According to r2SCAN, an Au-on-Ga substitution in α-GaN (net magnetization 2 μB (q = 0), 1 μB (q = -1)) (remark: this method missed its lab check) has a (0/−1) level relative to the valence band maximum of 1.14 eV and a (0/−1) level's depth below the conduction band minimum of 1.22 eV. According to HSE06, a zinc divacancy (V(Zn)–V(Zn)) in InGaZnO4 (P2/m) (cation-ordered supercell, global-minimum configuration found per charge state) (remark: the pair may not be bound; not checked against measurements) has a (−1/−3) level relative to the valence band maximum of 2.05 eV. According to rev-vdW-DF2, substrate-free 1L h-BN with one adsorbed Br atom (remark: its spin or shape changed in this method; such values missed their lab check) has a (+1/0) level relative to the valence band maximum of -0.82 eV and an ε(+1/0) vs. vacuum of -6.80 eV. At the DD-r2SCAN level, a Pb-on-Hf substitution in monoclinic HfO2 (P21/c) (minimum-energy configuration at every charge state) (remark: not checked against measurements) shows a (+1/0) level relative to the valence band maximum of 0.65 eV, a pressure coefficient of the (+1/0) charge transition level with respect to the valence band edge of -4 meV/GPa and a pressure coefficient of the depth of the (+1/0) charge transition level below the conduction band edge of 12 meV/GPa.